GGA-PBEsol gives ordered Si1.5Ge1.5N4 [C2] (remark: doubtful) a hole mass (harmonic mean over directions) of 1.400 m_e.
GGA-PBE gives In2Al3P4As [Imm2] a hole mass (harmonic mean over directions) of 0.394 m_e.
RPBE+D3(BJ) predicts that a nanosheet of tetradymite-type Sb2SeTe2 (3 ML) (remark: doubtful) has a hole mass (harmonic mean over directions) of 0.455 m_e.
GLLB-SC predicts that ordered GeSe0.5Te0.5 [P21/m] has a hole mass (harmonic mean over directions) of 0.583 m_e.